Computed values

diffusion of silicon in bulk aluminum; RPBE (remark: the same calculation in r2SCAN missed its lab check); diffusion barrier of the Si_AlV_Al pair: 0.52 eV